Calculated properties

| Compound | Symmetry | Method | Result | experiment |
|---|---|---|---|---|
| CaCu10Zn2 | Fmmm, #69 | r2SCAN | formation energy -0.06 eV per atom | - |
| Y3Ga5O12 | Ia-3d, #230 | HSE06 | electronic permittivity 3.65; lowest optical vibration at Γ 104 cm⁻¹; highest vibration at Γ, with the longitudinal shift 758 cm⁻¹; mean frequency of the polar vibrations 251 cm⁻¹ | electronic permittivity = 3.72 (garnet) |
| Sb3Se2S | P-3m1 | vdW-DF-cx | formation energy -0.22 eV per atom | - |
| Ti2SnC MAX phase (10-12) | - | r2SCAN | surface energy 1.83 J/m² | - |
| SrRhBi2 | Cmcm | Meep, on r2SCAN+rVV10 | contrast of the mask's dense lines 93.2 %; mask's difference in best focus between two pitches 10.7 nm | - |
| BaSrPtZn | R3m, #160 | r2SCAN | volume 35.4 Å³ per atom | - |
| Tb3As2S (131) | C2/m, #12 | r2SCAN+rVV10 | work function 3.14 eV | - |
| Ni3PdSi4 | P21/m, #11 | r2SCAN | density 6.48 g/cm³; energy above competing phases 32 meV/atom; cohesive energy 5.05 eV/atom; states at Fermi level 0.27 per eV per atom | - |